Formula  Symmetry  System  Method  Result  observed
Al$_{2}$CaF$_{2}$O$_{8}$Si$_{2}$Sr  No. 5  -2.25% biaxial strain in the (010) plane  evGW0@r²SCAN  calculated direct band gap 8.618 eV  -
KLa$_{2}$NbO$_{6}$  No. 12  -  evGW0@r²SCAN  calculated direct band gap 5.897 eV  -
CaMg$_{2}$Sb$_{2}$  No. 164  +3% biaxial strain in the (0001) plane, other dimensions held  HSE06@PBE  calculated direct band gap 1.539 eV  -
GeI$_{6}$Na$_{2}$Sr  No. 146  -  DFT (PBEsol)  calculated direct band gap 3.028 eV  -
In4Ga2P3As3  P3m1  at 4 GPa  HSE06 hybrid DFT  calculated direct band gap 1.045 eV  -
stannite CdCu$_{2}$SiTe$_{4}$  No. 121  -  DFT-LDA  calculated direct band gap 0.271 eV  -
CaBiO3  R3  -  HSE06 hybrid DFT  calculated direct band gap 3.267 eV  -
Au2S  Pn-3m  at 4 GPa  DFT-LDA  calculated direct band gap 1.867 eV  -
Al$_{2}$BInN$_{4}$  No. 111  +3.6% uniaxial strain along [001], other dimensions held  DD-PBE0  calculated direct band gap 3.285 eV  -
CsH$_{6}$InLiRb  No. 156  -  HISS+SOC  calculated direct band gap 3.087 eV  -
RbLi2AsBr6  R-3  on the lattice of RbLi2SbBr6  PBE0  calculated direct band gap 4.643 eV  -
Ga6N5P  P31m  on the lattice of Al6N5P  HSE06 hybrid DFT  calculated direct band gap 3.010 eV  -
Bi$_{2}$O$_{4}$Sr  No. 166  -  mTASK  calculated direct band gap 4.221 eV  -
Ag$_{2}$In$_{2}$S$_{3}$Se  No. 5  -  evGW0@r²SCAN  calculated direct band gap 1.182 eV  -
Ag$_{2}$BeI$_{4}$  No. 121  -  DD-r²SCANH  calculated direct band gap 4.362 eV  -
Bi$_{2}$O$_{5}$Zr  No. 36  -  HSE06 hybrid DFT  calculated direct band gap 3.874 eV  -
Al$_{2}$S$_{5}$SeZn$_{3}$  No. 146  -1.5% biaxial strain in the (0001) plane, other dimensions held  RS-DDH  calculated direct band gap 3.932 eV  -
Hg$_{2}$SeTe$_{3}$Zn$_{2}$  No. 156  -2.4% biaxial strain in the (10-10) plane, other dimensions held  HSE06 hybrid DFT  calculated direct band gap 0.412 eV; strain energy 12.85 meV/atom; average of the two in-plane principal stresses (tension taken as positive) -2.910 GPa  -
K2O  P42/mnm  -  DFT-LDA  calculated direct band gap 0.663 eV  -
beryllia  No. 136  +2% uniaxial strain along [110], other dimensions held  HSE06 hybrid DFT  calculated direct band gap 9.016 eV; strain energy 3.475 meV/atom; uniaxial stress σ (positive in tension) 7.791 GPa  unstrained BeO (P63mc): band gap = 10.6 eV
Na$_{2}$PtSe$_{2}$  No. 36  +1.2% uniaxial strain along [010]  MN12-SX  calculated direct band gap 2.550 eV  -
LiHfIrSn  F-43m  -  DFT-LDA  calculated direct band gap 2.228 eV  -
HgSSeZn  No. 160  -1.5% biaxial strain in the (0001) plane, other dimensions held  HSE06 hybrid DFT  calculated direct band gap 0.669 eV  -
AgCuSc$_{2}$Se$_{4}$  No. 82  at 4 GPa  PBE0-1/3  calculated direct band gap 3.919 eV  -